Within r2SCAN+rVV10 shifted to the HSE06 gap, C5H3N2S2 in P2_1, No. 4 is found to have a long-wavelength limit of the optical refractive index n∞ of 2.34, a high-frequency dielectric constant of 5.49, an optical birefringence (λ → ∞) of 0.295, a double refraction for 589 nm light of 2.056, a direct absorption edge (α = 1 μm⁻¹) of 1.60 eV and a computed offset of the absorption onset above the band gap of 0.06 eV.

RbLiNpSe3 in Cmcm, No. 63 was studied in r2SCAN+rVV10 shifted to the HSE06 gap, where its long-wavelength limit of the optical refractive index n∞ equals 2.33, its high-frequency dielectric constant equals 5.43, its refractive index n (λ = 589 nm) equals 2.63, its optical birefringence (λ → ∞) equals 0.277, its double refraction for 589 nm light equals 0.536 and its direct absorption edge (α = 1 μm⁻¹) equals 2.15 eV.

Ag3SnCl7 in Cm, No. 8 was studied in r2SCAN+rVV10 shifted to the HSE06 gap, where its long-wavelength limit of the optical refractive index n∞ equals 2.00, its high-frequency dielectric constant equals 3.99, its refractive index n (λ = 589 nm) equals 2.09, its optical birefringence (λ → ∞) equals 0.047, its double refraction for 589 nm light equals 0.067 and its direct absorption edge (α = 1 μm⁻¹) equals 2.51 eV.

AgInSeS in I2_12_12_1, No. 24 was studied in r2SCAN+rVV10 shifted to the HSE06 gap, where its long-wavelength limit of the optical refractive index n∞ equals 2.61, its high-frequency dielectric constant equals 6.82, its refractive index n (λ = 589 nm) equals 2.79, its optical birefringence (λ → ∞) equals 0.018, its double refraction for 589 nm light equals 0.142 and its direct absorption edge (α = 1 μm⁻¹) equals 1.33 eV.